When Ca2TiO4 (space group #55) is calculated with SevenNet-0 (machine-learned potential), the energy of formation is -3.09 eV/atom.
We ran DFT-HSE06 on Y2ScAg (space group P4mm) and found that its lowest optical phonon at the zone centre (negative if imaginary) is 84.36 cm⁻¹.
When ordered Al2Se0.5S2.5 (space group #8) is calculated with PET-MAD-S 1.6+D3(BJ) (machine-learned potential), the bulk modulus is 47 GPa.
We ran r²SCAN+D3(BJ)-ATM on LaIn2O4I (space group P4/mmm) and found that its volume is 18.2 Å³/atom.